Simulation summary

According to HSE06 on r2SCAN geometries, a Zn atom (neighbours O at 1.85, 1.86 and 2.00 Å; nearest metal Ga at 2.72 Å; 4.1 Å from the defect) at an O vacancy (charge +1; the missing O was bonded to 1 In, 1 Ga and 1 Zn; nearest metals In at 1.8 Å, Zn at 2.1 Å, Ga at 2.8 Å, In at 3.0 Å and Ga at 3.3 Å) in low-density a-InGaZnO4 model with ρ = 5.24 g·cm⁻³ (remark: a learned potential made the glass; this form is never the stable one in HSE06) has a spin-up minus spin-down s-electron count in the atomic PAW sphere of 0.005 electrons, a p component of the local spin magnetization in the PAW sphere of 0.003 electrons and a net spin of d character in the atom's projector augmented-wave sphere of 0.000 electrons.